DFT results

We ran hybrid DFT (HSE06) on Ba4ZnO5 (I4, No. 79) and found that its ΔH_f is -2.26 eV/atom. We ran r2SCAN+rVV10 on As3Cl14Br (I4/m, No. 87) and found that its electron band mass is 0.46 m0. We ran DFT (PBEsol) on Na2FeBr4 (Cmmm, No. 65) (120° spiral spin structure) and found that its average nearest-neighbor distance is 2.699 angstrom. When MgAuSb (F-43m) (+2% biaxial strain in the (001) plane) is calculated with HSEsol, the volume is 22.3 Å³ per atom.